Compound  Space group  System  measured  Theory  Remark  Result
GeMoSi  I4mm  -  -  PBE  -  E$_{form}$ -0.3 eV/atom
GeSiZr  Fdd2  -  -  PBE  -  density of states N(E) averaged over approximately E$_F$ ± 0.2 eV 0.345 states/eV per atom
B$_2$NP  P3m1  (11-20) facet, film thickness 8.6 Å  -  PET-OMAD-S (machine-learned potential)  -  surface energy 0.2 J/m2
AgCu$_2$Sn  P-6m2  (11-20) facet, film thickness 8.1 Å  -  LDA  doubtful: the cells may differ in a second way, such as a distortion that only some of them made, so their differences needn't come from the stated change  workfunction 4.2 eV
wurtzite CdTe  -  (10-10) facet, film thickness 15.9 Å  CdTe (F-43m): ionisation energy 5.72 eV  r2SCAN+D4  -  E$_{vac}$ − E$_{VBM}$ 5.5 eV
Cu$_2$LaPt$_3$  Cmmm  -  -  SCAN  -  density of states N(E) averaged over approximately E$_F$ ± 0.4 eV 0.426 states/eV per atom
Al$_6$Cu$_2$Ru  P-3m1  (10-10) facet, film thickness 7.1 Å  -  r2SCAN  -  density of states N(E) averaged over approximately E$_F$ ± 0.2 eV 0.447 states/eV per atom
rock-salt PbTe  -  (110) facet, film thickness 13.7 Å  -  PBEsol  -  mean distance to the closest neighbouring atom 3.057 angstrom; height difference between the highest and lowest nuclei in the film 11.63 angstrom; minimum distance between any two atoms 3.035 angstrom
CGeSi$_2$  P3m1  -  -  PBE  -  density of states N(E) averaged over approximately E$_F$ ± 0.2 eV 0.248 states/eV per atom; average Fermi velocity 5.326 10⁵ m/s
In4Al2As5Sb  Cm  -  -  r2SCAN  -  a-axis length 14.13 angstrom; lattice constant b 4.277 angstrom; c lattice constant 12.09 angstrom
La$_2$SSb$_2$Te  P4/nmm  Se$_{S}$ defect, site fraction 1/4  -  PBE  -  a-axis length 4.302 angstrom; c lattice constant 19.01 angstrom; average nearest-neighbor distance at the 5-coordinate dopant site 3.073 angstrom; ΔV$_{atom}$/V$_{atom}$ 0.753 %
beta-BiI  C2/m  Te$_{I}$ defect (site 2 of 2), site fraction 1/12  -  MACE-MPA-0+D3(BJ) (machine-learned potential)  -  substitution energy 0.8 eV